Simulation summary

Calculations on a Zn atom (with a share of the trapped electrons; neighbours O at 1.91, 2.05 and 2.31 Å; nearest metal Zn at 2.34 Å; 4.9 Å from the defect) at interstitial H (charge -1; as a hydroxyl; nearest metals Zn at 2.4 Å, Zn at 2.4 Å, Zn at 2.4 Å, Zn at 2.7 Å and Ga at 2.9 Å) in amorphous gallium-zinc oxide (1:2 Ga:Zn) with r2SCAN ΔSCF (remark: not checked against measurements; a learned potential made the glass; it may ionize in a larger cell; metals trap two of the electrons, and in HSE06 such forms are almost never as stable as charge +1; includes a lasting rearrangement of the glass; without the cell's charged background, about 0.2 eV higher per unit of positive charge) yield a ΔE$_B$(Zn 2p) with respect to the pristine-film Zn average of -0.41 eV.
With HSE06 on r2SCAN geometries, we obtain for an O atom (bonded to 3 Ga at 1.83 to 2.04 Å) (the higher in coupling of 2 such) in amorphous indium-gallium oxide (1:5 In:Ga) (pristine structure from quench run 3) (remark: such values missed their lab check; a learned potential made the glass) a C_Q(¹⁷O) of 6.20 MHz.
With one-shot HSE06 on r2SCAN+rVV10 orbitals and geometries, we obtain for a free-standing (010) film of 6 cation layers cut from polar orthorhombic (Pca21) ZrO2 (polar axis c, at -3% biaxial strain, bare) (remark: not checked against measurements; it may have no barrier to the lower form; only metastable) a surface energy per unit area (mean of both faces, relative to the equally strained crystal) of 1.74 J/m2 and a formation energy from unstrained monoclinic (P21/c) bulk of 593.2 meV per cation.
With rev-vdW-DF2, we obtain for bulk solid Fe$_2$(CO)$_6$(Se$_2$) (crystalline molecular solid, P$\bar{1}$ symmetry, primitive-cell Z = 2) (remark: this method missed its lab check on differences between like compounds; probably too high, as the crystal has no thermal expansion or disorder) a Δ$_{sub}$S at 298 K and 1 bar of 217 J/(mol K).
With RPBE on rescaled rev-vdW-DF2 geometries, we obtain for As in place of one Ti atom 5.1 Å below the Si/Ti-terminated Ti5Si3(0001) surface (As relaxes off the site) (remark: the same calculation in rev-vdW-DF2 missed its lab check on pure metals) an As-on-Ti defect formation energy E$_f$ (chemical potentials: gas-phase AsH$_3$ − 3/2 H$_2$ for As, elemental solid for Ti) of 1.49 eV.
With ωB97X-D3(BJ), we obtain for the product complex of the gas-phase ligand exchange SiCl3CH3 + Al(CH3)3 → SiCl2(CH3)2 + Al(CH3)2Cl (singlet) a d(Si–Cl) for the bond broken by the reaction of 3.72 angstrom, a Si-Cl MBO (bond broken on reaction) of 0.03, a d(Al–C) for the bond broken by the reaction of 3.93 angstrom, an Al-C MBO (bond broken on reaction) of 0.00, a Si-C bond distance (bond that forms during the reaction) of 1.84 angstrom and a Mayer bond order for the silicon–carbon bond established in the course of the reaction of 1.19.
Calculations on the protonolysis reaction WBr5 + (CH3)2NNH2 → W(CH3N(CH3)NH)Br4 + HBr in the gas phase with ωB97X-D3(BJ) yield a first reactant's reacting W–Br bond length of 2.39 angstrom, a Mayer bond order in reactant 1 of the W–Br bond involved in the reaction of 1.20, a W Hirshfeld charge (first reactant) of 0.39 e, a length of the reacting H–N bond in the second reactant of 1.01 angstrom and a H–N Mayer bond order in the second reactant (reacting bond) of 0.99.
With r2SCAN+rVV10, we obtain for the reaction Ge-Ge + H2O → Ge-OH + H-Ge of one molecule with one Ge-Ge bond in vitreous GeSe (selected typical bond: 2.47 Å, target Ge coordination: 2 Se and 2 Ge, leaving Ge coordination: 2 Se and 2 Ge, angles to the bond at the leaving atom: 91°, 102°, 151°) (remark: a learned potential made the glass) a ZPE(pre-reaction complex) − ZPE(free molecule) − ZPE(empty glass) of 0.07 eV, a ZPE correction to the barrier measured from the separated reactants (free gas and empty glass) of -0.06 eV and a ZPE-corrected minus uncorrected reaction energy (both measured from the free gas and the empty glass) of -0.01 eV.
Calculations on Be dissolved in MoP in P$\bar{6}$m2, No. 187 (chemical-potential range limited by precipitation of the pure elements or by vacancies forming spontaneously, without other compounds as competing phases) with optB86b-vdW on r2SCAN geometries (remark: the same calculation in r2SCAN missed its lab check) yield a Q (V_P mechanism, equilibrium, Mo-rich, from the most stable site) of 3.86 eV and a P-rich equilibrium activation enthalpy of diffusion via V_P, with its most stable site as the zero of energy of 5.51 eV.
With DD-RSH-CAM, we obtain for a Se-on-F substitution (Se$_\text{F}$) in fluorite CaF$_2$ (remark: an unsure finite-size correction; the carriers may be the host's own; a charge may not be stable; the host's gap may be too wide; this method missed its lab check) a trap level E$_t$ − E$_v$ (+3/+5) of 4.21 eV and a trap depth E$_c$ − E$_t$ (+3/+5) of 9.13 eV.
Calculations on the Ta–H complex (Ta$_\text{Mo}$–H$_\text{i}$) in molybdenite (MoS$_2$) in P6$_3$/mmc, No. 194 (2H polytype, at the measured lattice, charge 0, C2v symmetry, local vibrational mode: the 2nd highest of 4) with r²SCAN yield a deuterium isotopic shift Δν in the harmonic approximation (D substituted for the defect H) of -444.7 1/cm and a H/D wavenumber ratio in the harmonic approximation on deuteration of the defect of 1.409.
Calculations on a Ga atom (bonded to 4 O; to 5 O without the defect; 2.34 Å from the defect) at an O vacancy holding one H (charge -1; as H on metal; the missing O was bonded to 2 In and 2 Ga; nearest metals In at 1.8 Å, Ga at 2.0 Å, In at 2.1 Å, Ga at 2.5 Å and Ga at 3.7 Å) in amorphous indium-gallium oxide (1:2 In:Ga) with r²SCAN (remark: not checked against measurements; a learned potential made the glass; metals trap two of the electrons, and in HSE06 such forms are almost never as stable as charge +1; without the cell's charged background, about 0.2 eV higher per unit of positive charge; with the core hole its sign may differ) yield an initial-state Ga 1s binding energy relative to the average for gallium in the defect-free film of 0.12 eV and an initial-state Ga 1s core-level shift (CLS) from the same atom's binding energy in the pristine structure of -0.05 eV.
Calculations on an O atom (bonded to 4 Zn at 1.90 to 1.98 Å) in amorphous gallium-zinc oxide (1:5 Ga:Zn) (pristine structure from quench run 4) with HSE06 on r2SCAN geometries (remark: such values missed their lab check; a learned potential made the glass) yield a C_Q(¹⁷O) of -1.72 MHz.
Calculations on one N2 molecule in vitreous MgSiO$_3$ (at one cell's bottleneck, in a ring of 3 Mg, 3 Si and 6 O atoms, centred 1.32 Å from the nearest atom of the undisturbed glass, closest contact N to Mg 2.33 Å) with rev-vdW-DF2 on r2SCAN+rVV10 geometries (remark: not checked against measurements; a learned potential made the glass; bonds of the glass change; a lower path may be missing; the top is approximate, as no saddle converged) yield a bottleneck energy of the easiest permeation path through the glass, relative to the permeant in vacuum of 3.45 eV and a diffusion barrier (highest point on the lowest-barrier path through the glass, relative to the lowest-energy site) of 3.30 eV.
With LAK on r2SCAN geometries, we obtain for a metal with a share of the trapped electrons at an O vacancy holding one H (charge -1; with two electrons trapped on metals) in amorphous Ga-Zn oxide (Ga:Zn = 2:1) (remark: such values missed their lab check; a learned potential made the glass; some sites may ionize in a larger cell; some sites include a lasting rearrangement of the glass) an arithmetic mean of the unsigned ⁶⁷Zn quadrupole couplings C_Q (eQV_zz/h) at 11 such zinc sites of 25.3 MHz, a minimum magnitude of the ⁶⁷Zn quadrupolar coupling constant C_Q over 11 sites where that atom is Zn of 13.5 MHz, a largest absolute ⁶⁷Zn quadrupole coupling constant C_Q among 11 sites occupied by Zn of 45.3 MHz, a 1σ scatter of absolute ⁶⁷Zn C_Q values over 11 sites occupied by Zn of 10.6 MHz, a mean abs(C_Q) of ⁷¹Ga for 40 sites with Ga as that atom of 25.9 MHz and a minimum magnitude of C_Q(⁷¹Ga) over 40 such Ga sites of 13.1 MHz.
Calculations on the recoil ejection of SiCl from the surface of Cl-passivated 2×1 Si(100) surface with each dimer atom capped by a single Cl (kick 50° from the outward normal at a random open azimuth to the group SiCl as a whole, which has 3 Si-Si bonds to the surface and whose Si lies 1.94 Å below the highest atom, 1.18 nm² cell at 0 K, one trajectory after a recoil of 8.587 eV, the departing fragment being the kicked atoms with any ligands that hung on them, less any that have broken away) with r2SCAN molecular dynamics (remark: may be off, as the trajectory didn't conserve energy well) yield a perpendicular kinetic energy of the ejecting fragment, t = 589.18 fs of 0.06 eV.
With PBE0-D3(BJ) on r2SCAN+rVV10 geometries, we obtain for the reaction Si-O + NH3 → Si-NH2 + H-O of one molecule with one Si-O bond in vitreous CaMgSi$_2$O$_6$ (one representative site: d(Si–O) = 1.68 Å, attacked Si neighbors 4 O, leaving O neighbors 2 Si + 1 Mg, ∠Si–O–X = 96°, 126° from this bond) (remark: not checked against measurements; a learned potential made the glass; other bonds change too; the search is unsure in glasses with a metal; includes a lasting rearrangement of the glass) a relative energy ΔE of the reactant complex (free gas + empty glass = 0) of 0.99 eV.
With r2SCAN with a full core hole, we obtain for an O atom (neighbours Zn at 2.02 Å (which has 4 O), In at 2.04 Å (4 O), Zn at 2.13 Å (4 O), In at 2.23 Å (6 O); 2.51 Å from the defect) at an O vacancy (charge +2; the missing O was bonded to 2 In and 2 Zn; nearest metals In at 2.1 Å, Zn at 2.2 Å, In at 2.6 Å, Zn at 2.8 Å and In at 3.4 Å) in amorphous 5:1:3 indium-gallium-zinc oxide (broadened by 1 eV, energy scale aligned to the experimental peak of ZnO) (remark: such values missed their lab check; a learned potential made the glass) a photon energy at which the O K-edge absorption cross section first reaches 0.25 Mb of 531.19 eV, an absorption-weighted mean photon energy ⟨E⟩ at the O K edge from 528 to 548 eV of 538.08 eV, a 1st peak energy in O K-XANES (of 3 peaks) of 535.6 eV, an energy of the 2nd of 3 maxima in the oxygen K-edge X-ray absorption spectrum of 538.7 eV and an energy of the 3rd of 3 peaks in the O K-edge XAS spectrum of 540.7 eV.
With optB88-vdW//rev-vdW-DF2, we obtain for HCl* decomposition into Cl* and H* on the Si-terminated (111) surface of NiSi$_2$ precovered with 15.6 Ni atoms per nm² (cell cross-section 1.15 nm^2) (remark: the same calculation in rev-vdW-DF2 missed its lab check on clean surfaces' barriers; it binds differently on the clean surface) a change in apparent activation energy relative to the clean surface, both measured from the gas phase of -0.35 eV.
Calculations on the first intermediate in the aqueous cleavage of the Si-O bond of Si(OH)3-OSO2OH (a cluster model of SiO2 in sulfuric acid) by H3PO4 with H3O⁺ (3 further explicit waters, etchant at 1 mol/L, its parts already together, associative path; at this point: adduct) with ωB97M-V/SMD//B3LYP-D4 yield a Si–O(leaving group) Wiberg bond index of 0.62, a charge of the central Si in Knizia's intrinsic atomic orbital scheme of 1.90 e and an IAO charge q(O) of the leaving atom of -0.95 e.
With HSE06 on r2SCAN+rVV10 geometries, we obtain for a proton bound to O at the 180° domain wall on (110) in polar orthorhombic (Pca21) Hf0.5Zr0.5O2 (with the tetragonal pattern reversed and the polar layers in register, cations ordered in planes that alternate along c, charge +1, defect at (0.25, 0.75, 0.25) of the non-polar parent's cell, 3-fold O site, one defect per 74 Å² of wall, wall moving with oxygen crossing the cation plane) (remark: not checked against measurements; depends on the cell's width; uncorrected for its images' field, which can attract the wall) a domain-wall step barrier through the defect, easier direction of 0.204 eV, an activation energy for the domain wall to step through the defect (harder direction) of 0.309 eV, a ΔE$_{barrier}$ for the DW to pass the defect, overall, easier direction of 0.440 eV and a largest overall uphill energy for the domain wall to get past the defect, harder of the two directions of 0.440 eV.
Calculations on amorphous Ta$_{75}$Si$_{25}$ with one added Nb atom (relaxed from the largest voids, site-averaged) with PBEsol on r2SCAN geometries (remark: not checked against measurements; a learned potential made the glass) yield an E$_{sol}$ vs. bulk Nb of 1.25 eV.
With RPBE, we obtain for a single N atom adsorbed on Ir(100) (remark: the same calculation in r2SCAN+rVV10 missed its lab check on barriers) a lowest hopping diffusion barrier of 0.173 eV.
With LAK on r2SCAN geometries, we obtain for an In atom (bonded to 5 O; to 6 O without the defect; 2.71 Å from the defect) at interstitial H (charge -1; as H on metal; nearest metals In at 1.7 Å, In at 1.8 Å, In at 2.7 Å, Zn at 3.4 Å and Zn at 3.6 Å) in amorphous indium-zinc oxide (5:1 In:Zn) (remark: such values missed their lab check, which had only other elements; a learned potential made the glass; usually not the lowest form at this charge) a nuclear quadrupole interaction constant C_Q(¹¹⁵In) of 132 MHz.